Calculated properties

Crystal  Case  Theory  Remark  Result
the gas-phase dissociative ionization e⁻ + Ge(NMe2)2 → Ge(NMe2) + NMe2⁺ (rearranged) + 2 e⁻  -  B2GP-PLYP-D3(BJ)//ωB97X-D3(BJ)  not checked against measurements  thermochemical threshold energy at 0 K 8.66 eV
4H-silicon carbide  Pd-on-Si substitution, 4H polytype, hexagonal (h) Si site, charge +2, no free-carrier scattering, 1e20 defects/cm³, averaged over directions  HSE06 (partly with r2SCAN force constants) + T-matrix and Boltzmann transport  the same calculation in r2SCAN missed its lab check on dopants that give free carriers; the defect's scattering is probably a little low; from a small supercell, whose images affect the defect strongly  lattice thermal conductivity at 200 K 255 W/(m K); lattice thermal conductivity at 400 K 130 W/(m K); lattice thermal conductivity at 600 K 92.1 W/(m K)
non-crystalline In-Ga oxide of metal composition In:Ga = 1:5  Ga atom (bonded to 5 O; 3.38 Å from the defect) at interstitial H (charge -1; as a hydroxyl; nearest metals Ga at 2.3 Å, Ga at 2.7 Å, Ga at 2.7 Å, Ga at 2.7 Å and In at 2.8 Å)  HSE06 on r2SCAN geometries  such values missed their lab check; a learned potential made the glass; metals trap two of the electrons, and in HSE06 such forms are almost never as stable as charge +1; includes a lasting rearrangement of the glass  quadrupole coupling C_Q of ⁷¹Ga 13.4 MHz
2×1-reconstructed Si(001) with rebonded SB steps, otherwise H-terminated  reaction B2H6(g) → BH3* + BH3(g) (dissociative adsorption) at two neighbouring rebonded atoms at a step's foot (bare Si and bare Si), 4.73 nm² cell  rev-vdW-DF2//r2SCAN+rVV10  not checked against measurements  adsorption energy before reaction (negative if bound) -0.26 eV
gas-phase reaction MoCp2 + SiF(OH)(OSiH3)2 → MoH(OSiF(OSiH3)2)Cp2  second reactant: a molecular model of a silanol beside a fluoride; surface modeled: silica  PBE0-D3(BJ)//ωB97X-D3(BJ)  not checked against measurements  activation enthalpy at 298 K (from separated reactants, singlet path) 15.6 kJ/mol
SiH2Cl2 adsorbed on Si-terminated MnP-type RhSi(011) (axes b < a < c) precovered with 10.1 F per nm²  1.58 nm² cell  rev-vdW-DF2  the surface itself rearranges; the layer rearranges into a lower form than its reference; the layer has a lower arrangement that the search missed; may include a further rebuilding of the surface  longest Cl-Si bond length within the adsorbate 2.04 Å; longest Si-H bond length within the adsorbate 1.56 Å
ligand redistribution HfH2Cl2(g) + SiH4(g) → HfH3Cl(g) + SiH3Cl(g)  -  transition-state theory with Eckart tunneling on r2SCAN-D4//ωB97X-D3(BJ)  not checked against measurements  log10 of the rate constant in cm³ molecule⁻¹ s⁻¹ (100 °C, high-pressure limit) -28.5; log10 of the rate constant in cm³ molecule⁻¹ s⁻¹ (200 °C, high-pressure limit) -25.1; log10 of the rate constant in cm³ molecule⁻¹ s⁻¹ (300 °C, high-pressure limit) -23.0; log10 of the rate constant in cm³ molecule⁻¹ s⁻¹ (400 °C, high-pressure limit) -21.6
non-crystalline In-Ga oxide of metal composition In:Ga = 1:1  O atom (bonded to 3 In and 1 Ga; 3.84 Å from the defect) at an O vacancy (charge +2; the missing O was bonded to 1 In and 2 Ga; nearest metals Ga at 2.2 Å, Ga at 2.3 Å, In at 2.5 Å, Ga at 2.8 Å and Ga at 3.6 Å)  HSE06 on r2SCAN geometries  such values missed their lab check; a learned potential made the glass  quadrupole coupling C_Q of ¹⁷O 2.07 MHz
reaction AlH(hfac)* → Al(hfac)* + H* on Ir(111)  hfac: hexafluoroacetylacetonate  harmonic transition-state theory on rev-vdW-DF2  this method missed its lab check on barriers; no saddle was found on the path  log10 of the backward rate constant in s⁻¹ (300 °C, per site at unit coverages) 13.0
regular C-C bond with an additional F near the polar 4H-SiC/SiO2 interface (model 4)  1.1 Å into the 4H-SiC from interface 1, the Si face, (0001), of 4H-SiC against SiO2  r2SCAN meta-GGA  one site in one model; the passivant doesn't stay bonded at the defect; the defect moves or rebonds away from this site; not checked against measurements  binding energy (positive if bound) relative to interstitial F 7.2 Å into the 4H-SiC (Fermi level at the VBM of 4H-SiC) 3.26 eV
hexagonal lanthanum(III) oxide  O vacancy paired with a Zr-on-La substitution, charge +1, on the O site with 6 La at 2.73 Å, atom: O with 1 Zr at 2.23 Å, 4 La at 2.68 to 2.80 Å and 2 O at 2.78 to 2.80 Å, 2.2 Å from the defect  PBEsol ΔSCF on r2SCAN geometries  such values missed their lab check  core-level O 1s binding-energy shift (relative to the same site in the perfect crystal) 0.25 eV; core-level O 1s binding-energy shift (relative to the mean over O's sites in the perfect crystal) -0.01 eV
β-Si3N4(10-10) with 4.5 NH2 and 4.5 NH per nm²  etch step (*N)SiF3 + HF(g) + NH3(g) → *NH + NH3(g) + SiF4(g) (HF breaking the last Si-N back bond, with NH3 as the proton's relay; once the site has reacted with 2 HF; the site also has a dative bond to *NH2), 1.32 nm² cell  HSE06-D3(BJ)//r2SCAN+rVV10 with a ωB97M-V cluster correction  not checked against measurements  co-adsorption energy of both molecules before reaction (negative if bound) -1.38 eV; reaction energy (from the separated reactants to the separated products) -0.31 eV; reaction energy (from the separated reactants to the adsorbed products, before desorption) -1.90 eV; desorption energy of both gaseous products 1.59 eV
ligand redistribution W(CH3)6(g) + SiH2Cl2(g) → W(CH3)5Cl(g) + SiH2ClCH3(g)  -  CCSD(T)//ωB97X-D3(BJ)  not checked against measurements  reaction enthalpy at 298 K -66.5 kJ/mol
CH3C(O)CHC(CH2)O* → CH2C(O)CHC(CH2)O* + H* on the Sc/Si-terminated ScSi(010) surface (lattice constants c < a < b)  -  harmonic transition-state theory on optB88-vdW//rev-vdW-DF2  the same calculation in rev-vdW-DF2 missed its lab check on barriers  log10 of the forward rate constant in s⁻¹ (200 °C) 5.6; log10 of the forward rate constant in s⁻¹ (300 °C) 6.8; log10 of the forward rate constant in s⁻¹ (400 °C) 7.6; log10 of the backward rate constant in s⁻¹ (300 °C, per site at unit coverages) 5.0
clean rhodium (111) surface  ordered monolayer of the alcohol C4H10O (R-OH → RO* + ½ H2, R = butyl), 4.6 molecules per nm², 2 per cell  r2SCAN+rVV10 on rev-vdW-DF2 geometries  not checked against measurements  reaction energy per molecule (from the uncoated surface and the gas, negative if favourable) -0.67 eV; work function of the uncoated surface 5.25 eV
WS2 stack of 6 layers with layer stacking AbA BcB CaC AbA CaC AbA, sites lettered from the bottom  sites lettered from the bottom, anions in capitals  optB86b-vdW  not checked against measurements  spacing between the facing atomic planes of layers 1 and 2 (from the bottom) 3.067 Å; spacing between the facing atomic planes of layers 2 and 3 (from the bottom) 3.066 Å; spacing between the facing atomic planes of layers 3 and 4 (from the bottom) 3.065 Å; spacing between the facing atomic planes of layers 4 and 5 (from the bottom) 3.066 Å; spacing between the facing atomic planes of layers 5 and 6 (from the bottom) 3.068 Å